Calculated properties

We ran binary-encounter-Bethe (BEB) theory on G0W0 levels//ωB97X-D3(BJ) on gaseous SiH2I (name: iodosilyl radical) (remark: not checked against measurements) and found that its σ_ion (total, electron impact, 10 eV) is 0.198 Å², its σ_ion (total, electron impact, 12 eV) is 1.12 Å², its σ_ion (total, electron impact, 15 eV) is 3.01 Å², its σ_ion (total, electron impact, 20 eV) is 5.63 Å², its σ_ion (total, electron impact, 30 eV) is 8.65 Å² and its σ_ion (total, electron impact, 50 eV) is 10.1 Å².
When substitutional aluminum on the hafnium site adjacent to substitutional niobium on the hafnium site in monoclinic hafnium oxide in P2_1/c (charge -1, spin 1/2, about C1 symmetry, nucleus: O with 1 Al at 2.10 Å, 2 Hf at 2.15 to 2.35 Å and 1 Nb at 2.24 Å, 2.24 Å from the atom with the most spin) is calculated with DFT-HSE06, the ¹⁷O A-tensor eigenvalue of smallest magnitude is 2.30 MHz, the intermediate-magnitude principal value of the ¹⁷O hyperfine tensor is 4.28 MHz, the ¹⁷O HFC principal value A_ii (greatest in magnitude) is -5.97 MHz and the core spin-polarisation contribution to A_iso(¹⁷O) is 0.76 MHz.
We ran DFT-HSE06 on substitutional platinum on the aluminum site in wurtzite aluminum nitride (charge -2, spin 1/2, about C1 symmetry, nucleus: N with 4 Al at 1.88 to 1.91 Å, 3.21 Å from the atom with the most spin) and found that its ¹⁴N principal hyperfine coupling constant (smallest in magnitude) is 5.75 MHz, its ¹⁴N principal hyperfine coupling constant (middle by magnitude) is 5.78 MHz, its A(¹⁴N) principal value (largest in magnitude) is 8.88 MHz and its core-polarization correction to the ¹⁴N Fermi-contact hyperfine coupling is -0.82 MHz.
When substitutional boron on the silicon site adjacent to substitutional magnesium on the silicon site in β-silicon nitride (lowest-energy configuration for each charge state) is calculated with DD-r2SCAN (remark: not checked against measurements), the relaxation volume ΔV_rel of the 0 charge state is 4.6 Å3.
When the gas-phase reaction Hf(CH3O)(MeCp)2(CH3) + cyclo[CH2SiH2CH2SiH2] → Hf(CH2SiH2CH2SiH2(cyclo[CHCHCHCHC(CH3)]))(CH3O)(MeCp)(CH3) (second reactant: a molecular model of a carbosilane ring of two Si; surface modeled: a low-k organosilicate) is calculated with r2SCAN-D4//ωB97X-D3(BJ) (remark: not checked against measurements), the ΔH_r(T = 298 K) is 35.4 kJ mol⁻¹.
We ran HSE06 on r2SCAN geometries on Sb on As's site at the As core of the 90° Shockley partial in GaAs in F-43m (Burgers vector 1/6⟨112⟩, line along ⟨110⟩, glide plane (111), core structure: glide set, with the double-period reconstruction, one defect per 16.0 Å of line) (remark: the same calculation in r2SCAN missed its lab check in Si) and found that its defect–dislocation interaction energy, attraction counted as positive, Fermi energy 0.25 eV above the valence band edge is 0.35 eV and its defect–dislocation interaction energy, attraction counted as positive, Fermi energy 1.11 eV above the valence band edge is 0.70 eV.
We ran BEEF-vdW on rev-vdW-DF2 geometries on an ordered monolayer of the alkyne C10H18 (Ge-H* + R-C≡CH → Ge-CH=CHR*, R = octyl) on hydrogen-terminated germanium (111) surface with a single hydrogen atom on every outermost germanium atom (remark: this kind of calculation missed its lab check) and found that its packing density with the lower energy per molecule (3.61 vs. 4.81) is 4.81 molecules/nm².
We ran rev-vdW-DF2 on the reaction Ru(CH2CHCHCH2)(CO)3* → Ru(CH2CHCHCH2)(CO)2* + CO* on Ru(0001) precovered with 1.9 CH2CHCHCH2 per nm² (1.59 nm² cell) (remark: this method missed its lab check on clean surfaces' barriers) and found that its transition-state energy referenced to the vapor-phase reactant is -3.48 eV and its change in apparent activation energy relative to the clean surface, both measured from the gas phase is 0.05 eV.
We ran DFT-HSE06 on substitutional yttrium on the zirconium site adjacent to interstitial hydrogen in ordered Hf0.5Zr0.5O2 in Pc (polar orthorhombic phase, Hf and Zr in alternate (001) planes, charge +1, spin 1/2, about C1 symmetry, nucleus: Zr with 7 O at 2.07 to 2.20 Å and 1 H at 2.43 Å, 3.2 Å from the atom with the most spin) (remark: a lower, rearranged state exists) and found that its C_Q(⁹¹Zr) is 11.4 MHz, its asymmetry parameter η is 0.12, its spin-up minus spin-down electron count in the atom's Voronoi cell is -0.005 electrons, its atomic s spin population ρ_s (PAW sphere) is -0.001 electrons and its d-orbital spin population in the atom's PAW sphere is -0.004 electrons.
When the gas-phase formation of AlHCl2 and CH4 from AlH(CH3)Cl and HCl by protonolysis is calculated with transition-state theory with Eckart tunneling on PW6B95-D3(BJ)//ωB97X-D3(BJ) (remark: the same calculation in ωB97M-V missed its lab check on rates), the log10 of the high-pressure-limit rate constant (cm³ molecule⁻¹ s⁻¹) at 100 °C is -14.4, the log10 of the high-pressure-limit rate constant (cm³ molecule⁻¹ s⁻¹) at 200 °C is -14.1, the log10 of the high-pressure-limit rate constant (cm³ molecule⁻¹ s⁻¹) at 300 °C is -13.9 and the log10 of the high-pressure-limit rate constant (cm³ molecule⁻¹ s⁻¹) at 400 °C is -13.7.
We ran DFT-r2SCAN on an O vacancy with 2 N in place of 2 O beside it near the interface of amorphous SiO2 on amorphous InGaZnO4 (model 2) (1.3 Å into the amorphous InGaZnO4 from interface 2) (remark: one site in one model; a metastable level in HSE06; the glass itself may hold the carrier; a nearby site is lower; a lower state of another sort isn't counted; the defect moves or rebonds away from this site; includes a wider rearrangement of the stack; the same calculation in HSE06 missed its lab check) and found that its trap energy E_T − E_V for the +3/+2 transition, with respect to the a-InGaZnO4 valence band is 0.88 eV.
When an O atom (bonded to 3 Ga; 2.66 Å from the defect) at interstitial H (charge -1; as a hydroxyl; nearest metals Ga at 2.4 Å, Ga at 2.6 Å, Ga at 2.7 Å, Zn at 3.0 Å and Ga at 3.2 Å) in amorphous Ga-Zn oxide (Ga:Zn = 5:1) is calculated with HSE06 on r2SCAN geometries (remark: such values missed their lab check; a learned potential made the glass; metals trap two of the electrons), the nuclear quadrupole coupling constant C_Q of ¹⁷O is 5.23 MHz.
We ran RPBE on r2SCAN geometries on Sb substituted at the Ta position in non-crystalline Ta50Si20N30 (avg. over sites) (remark: not checked against measurements; a learned potential made the glass; sites were chosen for an easy hop of the host's atom) and found that its E_m into a neighbouring V_Ta is 0.33 eV.
We ran transition-state theory on RPBE//r2SCAN+rVV10 on the reaction SiH3CH3(g) → SiH2CH3* + H* (dissociative adsorption) at the two atoms of one dimer (bare Si and bare Si) on otherwise H-passivated 3C-SiC(001)-2×1 (periodic surface cell, 1.52 nm²) (remark: r2SCAN+rVV10 missed its lab check on barriers) and found that its log10 of the reaction rate per free site in s⁻¹ from the gas at 1 Torr and 1100 °C is 0.6, its log10 of the reaction rate per free site in s⁻¹ from the gas at 1 Torr and 1350 °C is 0.9 and its log10 of the reaction rate per free site in s⁻¹ from the gas at 1 Torr and 1600 °C is 1.1.
We ran HSE06 on r2SCAN+rVV10 geometries on Pca2₁ ZrO2 with 6.25% Ga on cation sites, compensated by vacancies on 1.56% of O sites ((001) film, -3% biaxial strain, one Zr30Ga2O63 SQS, lowest-barrier unconstrained switching path found, 32 f.u.) and found that its calculated energy gap (at the transition state) is 5.12 eV.
We ran DD-PBE0 on HSE06 geometries on substitutional tin on the silicon site adjacent to substitutional zirconium on the silicon site in quartz (silica) in P3_221 (charge +1, spin 1/2, about C1 symmetry, nucleus: Si with 4 O at 1.59 to 1.63 Å, 3.71 Å from the atom with the most spin) and found that its spin-up minus spin-down electron count in the atom's Voronoi cell is 0.000 electrons.
We ran TASK on r2SCAN geometries on Ia-3 In2O3 with 9.5×10²⁰ Se atoms/cm³ occupying 3.12% of the In positions (neutral dopants periodically arranged on sites of symmetry 1 with 6-fold oxygen coordination, undoped lattice constants from r2SCAN, SOC omitted) (remark: not checked against measurements; another form is close in energy, and other methods may prefer it) and found that its zone-folding-corrected Fermi velocity ratio v_F(doped)/v_F(undoped band) is 0.95, its spectral weight retained by the unfolded band at E_F is 90 %, its site-projected band weight on Se (Fermi surface) is 1.7 % and its contribution of the replaced host atom to the band at the Fermi surface before doping is 1.7 %.
We ran DD-RSH-CAM on Ta on Ga's site in Ga3AlP4 in P-43m (an ordered alloy) and found that its minimum Ta–P interatomic distance in charge state +2 is 2.39 Å, its Ta off-site displacement, q = +2 is 0.02 Å, its minimum Ta–P interatomic distance in charge state +1 is 2.41 Å, its Ta off-site displacement, q = +1 is 0.01 Å, its minimum Ta–P interatomic distance in charge state 0 is 2.42 Å and its Ta off-site displacement, q = 0 is 0.01 Å.
When substitutional arsenic on the nitrogen site adjacent to substitutional lithium on the gallium site in α-gallium nitride (charge -1, spin 1/2, about C3v symmetry, nucleus: Ga with 4 N at 1.96 to 1.97 Å, 3.49 Å from the atom with the most spin) is calculated with DD-PBE0 on HSE06 geometries (remark: the isotropic part lacks core polarization), the Fermi contact term for ⁶⁹Ga is -1.98 MHz and the ⁶⁹Ga anisotropic hyperfine parameter b (A∥ = a + 2b) is 0.31 MHz.
We ran r2SCAN ΔSCF on r2SCAN+rVV10 geometries on a surface Si atom (bonded to 3 Si, and to O of the adsorbate; 1.1 Å below the adsorbate-free surface's top heavy atom) beside reacted MoO2Cl2 (split into ClMoO2 (on Si) and Cl (on Si)) on bare Si(111), with adatoms and rest atoms (2×2) (coverage 0.65 per nm²) (remark: its lab check passed, but had no case like this; the real surface's full reconstruction is left out; other products may be lower) and found that its Si 2p3/2 core-level shift excluding final-state screening, relative to the same line of the substrate is 0.66 eV.
We ran r2SCAN+rVV10//rev-vdW-DF2 on Cp adsorbed on Si-terminated NiSi2(111) precovered with 7.8 O per nm² (1.15 nm² cell) (remark: the same calculation in rev-vdW-DF2 missed its lab check on clean surfaces; the layer has a lower arrangement that the search missed; the search may have missed a lower arrangement of the layer; may include a further rebuilding of the surface) and found that its ΔE_form (ref. CH4(g) and H2(g)) is 5.60 eV and its change in adsorption energy relative to the clean surface (positive = weaker binding) is -0.26 eV.
When substitutional calcium on the aluminum site adjacent to substitutional silicon on the aluminum site in alpha-alumina (charge +2, spin 1, about C1 symmetry, nucleus: O with 4 Al at 1.87 to 2.20 Å and 1 O at 2.15 Å, with the most spin) is calculated with PBEsol on HSE06 geometries, the isotropic hyperfine interaction with the oxygen-17 nucleus is -16.3 MHz, the ¹⁷O dipolar hyperfine coupling T (A∥ = a_iso + 2T) is -34.1 MHz, the ¹⁷O NQCC is -6.65 MHz and the spin-up minus spin-down electron count in the atom's Voronoi cell is 0.425 electrons.
We ran r2SCAN on HSE06 geometries on substitutional nitrogen on the oxygen site adjacent to substitutional nitrogen on the oxygen site in rutile germanium dioxide (charge 0, spin 1, about C2h symmetry, nucleus: N with 3 Ge at 1.91 to 1.94 Å, part of the defect and with the most spin, mean of 2 alike) (remark: in a test radical the isotropic part was over 25% off the all-electron value) and found that its a_iso(¹⁴N) is 30.1 MHz and its ¹⁴N anisotropic hyperfine constant b (A∥ = a + 2b) is 21.0 MHz.
When an O atom (bonded to 3 Ga; 3.89 Å from the defect) at an O vacancy holding one H (charge +1; as H on metal; the missing O was bonded to 3 Ga; nearest metals Ga at 2.0 Å, Ga at 2.0 Å, Ga at 2.2 Å, Ga at 3.1 Å and Ga at 3.3 Å) in amorphous Ga2O3 is calculated with DFT-r2SCAN (remark: not checked against measurements; a learned potential made the glass; without the cell's charged background, about 0.2 eV higher per unit of positive charge; with the core hole its sign may differ), the O 1s BE shift (initial state only) vs. mean O BE of the defect-free film is 0.43 eV and the O 1s binding energy shift in the initial-state approximation, relative to the same atom without the defect is 0.10 eV.
When the reaction Rh(acac)(cod)* → Rh(cod)* + acac* on Rh(211) precovered with 11.2 B per nm² (1.78 nm² cell, acac: acetylacetonate, cod: 1,5-cyclooctadiene) is calculated with harmonic transition-state theory on r2SCAN+rVV10//rev-vdW-DF2 (remark: the same calculation in rev-vdW-DF2 missed its lab check on clean surfaces' barriers; the surface itself rearranges; the slab's lower magnetic state isn't used; may be too fast, as any rise to the separated fragments isn't counted), the log10(k_1/s⁻¹), forward step, T = 200 °C is 8.1, the log10(k_1/s⁻¹), forward step, T = 300 °C is 9.0 and the log10(k_1/s⁻¹), forward step, T = 400 °C is 9.6.
When the gas-phase reaction Ga(iPr-amd) + H2O → Ga(OH) + HiPr-amd (iPr-amd: N,N'-diisopropylacetamidinato) is calculated with ωB97M-V//PBE0-D3(BJ) (remark: not checked against measurements), the reaction free energy at 298 K and 1 bar is -17 kJ mol⁻¹, the reaction free energy at 500 K and 1 bar is -22 kJ mol⁻¹ and the reaction free energy at 700 K and 1 bar is -28 kJ mol⁻¹.
We ran optB88-vdW//rev-vdW-DF2 on the reaction Me-amd* → CH3CNCH3* + CH3N* on Al/Cu-terminated θ-CuAl2(101) (Me-amd: N,N'-dimethylacetamidinate) (remark: the same calculation in rev-vdW-DF2 missed its lab check) and found that its transition-state energy relative to the adsorbed reactant is 1.05 eV.
We ran r2SCAN+rVV10 on r2SCAN geometries on the recoil ejection of GeHSiCl3 from the surface of (100)-oriented Si0.5Ge0.5 (2×1 reconstruction, starting termination of one H per dimer atom, subsequent HCl uptake of 3.3 nm⁻²) (outward-normal kick to the whole GeHSiCl3 group, 1 Ge-Ge and 1 Ge-Si bonds to the surface, Ge 3.46 Å below the highest atom, 1.22 nm² cell, 0 K) (remark: not checked against measurements) and found that its unrelaxed removal energy of neutral GeHSiCl3 (all atoms fixed) is 4.80 eV.
We ran RPBE//rev-vdW-DF2 on Ir(C2H4)2Cp adsorbed on Ir(111) precovered with 5.0 O per nm² (cell cross-section 1.61 nm^2) (remark: the same calculation in rev-vdW-DF2 missed its lab check on clean surfaces) and found that its formation energy (against Ir(C2H4)2Cp(g)) is 0.26 eV and its change in adsorption energy relative to the clean surface (positive = weaker binding) is -0.07 eV.
We ran DFT (LDA) on Pca2₁ HfO2 with 6.25% Tm on cation sites, compensated by vacancies on 1.56% of O sites (cell and ions relaxed to zero stress, single Hf30Tm2O63 SQS cell) (remark: not checked against measurements; 4f levels left out) and found that its calculated energy gap (counting any defect levels) is 3.37 eV.
When a Zn atom (bonded to 4 O; 2.48 Å from the defect) at interstitial H (charge +1; as a hydroxyl; nearest metals Zn at 2.3 Å, Zn at 2.5 Å, Zn at 2.5 Å, Zn at 2.6 Å and Ga at 2.8 Å) in amorphous phase of In-Ga-Zn-O with 2:1:3 cation stoichiometry is calculated with HSE06 on r2SCAN geometries (remark: such values missed their lab check; a learned potential made the glass), the ⁶⁷Zn quadrupole coupling constant (C_Q) is 27.1 MHz.
We ran r2SCAN+rVV10 on CF2 adsorbed on fluorinated bixbyite Y2O3(111), with 9.3 F per nm² (coverage 0.52 per nm², reacted: split into CF (on O and Y) and F (on Y), 1 C-F bond opened) (remark: not checked against measurements; one of several forms of this termination; other products may be lower) and found that its energy change on reactive adsorption of the gas-phase molecule (negative if exothermic) is -2.39 eV.